With Boltzmann equation in r²SCAN, we obtain for FeAl2N3 in I-4m2 (temperature: 300) a mean relative phonon linewidth at 300 K (BTE, r2SCAN) of 0.28 % and a wave-like tunneling fraction of the lattice thermal conductivity at 300 K from the Boltzmann transport equation with r2SCAN of 0.05 %.

Calculations on π-gadolinium orthoborate in C2/c (temperature: 300) with Boltzmann equation in r²SCAN yield a mean relative phonon linewidth at 300 K (BTE, r2SCAN) of 1.76 % and a wave-like tunneling fraction of the lattice thermal conductivity at 300 K from the Boltzmann transport equation with r2SCAN of 5.18 %.